Computed values

According to r2SCAN meta-GGA, tetragonal Bi1 Mg1 Sc2 [P4/mmm, no. 123] has a reflectivity (450 nm) of 50 %, a reflectivity (550 nm) of 52 %, a reflectivity (633 nm) of 55 % and a reflectivity (650 nm) of 56 %. According to r2SCAN+rVV10, tetragonal Hg4 S2 Se1 Te1 [I4̄2m, no. 121] has a reflectivity (450 nm) of 30 %, a reflectivity (550 nm) of 32 %, a reflectivity (633 nm) of 32 % and a reflectivity (650 nm) of 31 %. According to r2SCAN+rVV10, Ta9NbSeS3 [P4mm] has a reflectivity (450 nm) of 44 %, a reflectivity (550 nm) of 53 %, a reflectivity (633 nm) of 55 % and a reflectivity (650 nm) of 55 %. According to r2SCAN meta-GGA, orthorhombic Au3 Zr1 [Pmmn, no. 59] has a reflectivity (450 nm) of 41 %, a reflectivity (550 nm) of 50 %, a reflectivity (633 nm) of 53 % and a reflectivity (650 nm) of 54 %.